formula; symmetry; system; expt.; theory; remark; result
WSSe; No. 8; -; -; DFT (LDA); doubtful: it includes the strain energy of another functional's geometry; formation energy from the elements -0.80 eV per atom
SnSb2Te4; -; sheet; -; rev-vdW-DF2; -; "lattice constant a 4.335 Å; mean NN distance 3.073 Å; out-of-plane distance between the outermost atoms 11.17 Å"
Li4TeSeO6; P1; 2 + 2 superlattice; -; SevenNet-0 (machine-learned potential); -; formation energy from the elements -1.59 eV per atom
ordered Na₀.₅Li₀.₅Ta₀.₅Nb₀.₅O₃; No. 146; superlattice with a 2 + 2 repeat; -; MACE-MPA-0+D3(BJ) (machine-learned potential); -; formation energy from the elements -2.75 eV per atom
NiMn; No. 187; -; NiMn (L1_0, P4/mmm): band gap = 0 eV (a metal, no gap); DFT-PBEsol; doubtful; calculated E_gap 0.00 eV
molybdenum disulphide; -; two-dimensional crystal, double layer, 180° relative rotation, S facing a hollow of the other layer; -; DFT-HSE06; -; calculated E_gap 1.87 eV
ordered CaTe₀.₅Se₀.₅; No. 129; superlattice with a 4 + 4 repeat; -; DFT-PBEsol; -; hole effective mass mh* harmonically averaged over directions 0.367 m0
ZrSnSe2S2; Pm; 3 + 3 superlattice; -; PBE+D3(BJ); -; "average distance between S and its 3 nearest neighbours 2.592 Å; average distance between Se and its 3 nearest neighbours 2.710 Å"